DFT results

Q: What does ωB97X-D3(BJ) give for the product complex of the gas-phase silylation Co(EtCp)2 + SiH4 → Co(EtCp)(SiH3) + EtCpH (doublet; EtCpH: 1-ethylcyclopentadiene)?
A: The Co-C bond length (bond that breaks during the reaction) is 1.99 Å, the Mayer bond order of the reaction's scissile Co–C bond is 1.28, the H-Si bond length (bond that breaks during the reaction) is 2.61 Å, the Mayer bond order of the reaction's scissile H–Si bond is 0.02, the separation of the cobalt and silicon atoms between which the reaction forms a bond is 2.25 Å and the Mayer bond order for the cobalt–silicon bond established in the course of the reaction is 0.82.